Within PBEsol on rescaled r²SCAN geometries, cleavage along the (110) plane of BaO3Zr (Pm-3m) (cubic perovskite, step-terminated cut, periodic cell of 5.95 Å by 8.41 Å in the cleavage plane) (remark: not checked against measurements) is found to have a relaxed work of separation W_sep for the lowest-energy structure found with r2SCAN (both surfaces combined) of 2.48 J/m².